{"compound": "YPd4Zn8", "space_group": "C2/m", "system": "neutral Zn vacancy (site 2 of 4), 26-atom cell", "method": "SG4", "density of states within about 0.4 eV of the Fermi energy [states/eV per atom]": 0.437}